Computed values

B2 In1 O6 Sc1(10-14) surface (space group R-3), terminated by 2 O, with ScInB2O2 beneath / DFT-r2SCAN / surface energy 0.95 J/m2
B2 Ru3 Y1(0001) surface (space group P6/mmm), terminated by a half layer of YB2, with 3 Ru beneath / DFT-r2SCAN / tensile surface stress averaged over directions 0.6 N/m
alpha-Ga4GeO8 (space group C2/m), interstitial Ga, in the growth that favours it most / r2SCAN with HSE06 band edges (remark: further charges may be stable) / formation energy with Fermi level in mid gap 0.45 eV
ordered Cd0.75Zn0.25Se (space group P-43m), Cd vacancy defect (Vac_{Cd}) / r2SCAN+rVV10 with HSE06 band edges (remark: further charges may be stable) / unpaired electrons (charge +2) 0.00 / unpaired electrons (charge 0) 0.00 / unpaired electrons (charge -1) 1 / unpaired electrons (charge -2) 0.00
Ta2B (ditantalum boride) (space group I4/mcm), (100) slab, Ta-terminated, with B beneath / DFT-r2SCAN / work function 3.39 eV
Zr3SiO8 (space group I-42m), (001) surface, ending in 2 O over ZrSi, from the bulk band edges / DFT-HSE06 / ionization potential 8.66 eV
Hg0.971Sr0.029Se (space group F-43m), random solid solution / r2SCAN+rVV10 / mixing energy 4.5 meV/atom / interaction parameter 0.324 eV per shared site / density 7.84 g/cm³ / volume above Vegard's law -0.1 %
YMgZn0.762Al0.238 (space group P-62m), random solid solution / DFT-r2SCAN / mean nearest neighbour distances (Y–Zn) 3.09 Å / mean nearest neighbour distances (Y–Al) 3.13 Å / mean nearest neighbour distances (Mg–Zn) 2.85 Å / mean nearest neighbour distances (Mg–Al) 2.85 Å